DFT results

SiC9 [Pnnm, orthorhombic] by r²SCAN+rVV10 -> net spin moment 0.00 μ_B/atom
Mg12S23 [P3, trigonal], temperature: 300 by HSE06 -> phonon thermal conductivity in the direction of highest conductivity at 300 K from HSE06 Boltzmann transport calculations 1.78 W/(m·K), average lattice thermal conductivity without isotope scattering at 300 K from the Boltzmann transport equation using HSE06 1.73 W/(m·K), four-phonon scattering rate normalized to the total rate for heat-carrying phonons at 300 K (BTE at the HSE06 level) 13.5 %, Λ at κ_cum/κ_L = 0.5 (HSE06 phonon BTE, 300 K) 4.6 nm, κ_L along a at 300 K (HSE06, BTE) 1.78 W/(m·K), BTE-calculated LTC along the b axis at 300 K using HSE06 1.78 W/(m·K)
Li3Mg2ZnAs3 [P3m1, trigonal] by r2SCAN -> net spin moment 0.00 μ_B/atom
Sc4PtAu3Sn3Sb [R3m] by r²SCAN+rVV10 -> volume per atom 22.0 Å³/atom
(100)-oriented Sr8Sb4SeS surface [I-4, tetragonal], differently terminated by r²SCAN+rVV10 (remark: may be polar) -> surface formation energy 0.88 J m-2
Pt2Au4In [I4/mmm] by r2SCAN -> signed spin polarisation of the current (majority +, minority −) 0.00 %, lowest plasma frequency ω_p along any direction 6.84 eV, largest principal value of the plasma frequency tensor 7.21 eV, resistivity–MFP product 12.0 10⁻¹⁶ Ω m², best-axis resistivity scaling figure of merit ρ_0 × λ 11.9 10⁻¹⁶ Ω m², product of bulk resistivity and mean free path along the least favourable axis 12.1 10⁻¹⁶ Ω m²
Ca2La3Nb3O14 [P1] by HSE06 -> theoretical electronic band gap 4.75 eV
Bi17As2 [R3] by r²SCAN+rVV10 -> shear modulus 16 GPa, Young modulus 42 GPa
V3NiB5 [Cmcm] by r2SCAN -> volume per atom 8.3 Å³/atom
(112)-oriented CaPb5 surface [P4/mmm, tetragonal] by r2SCAN -> electron work function 3.63 eV
BiScAlTe3 [R-3m] by r²SCAN+D4 -> volume per atom 33.3 Å³/atom
Ti5Si4 [Pnma], (021) surface by r2SCAN -> electron work function 4.10 eV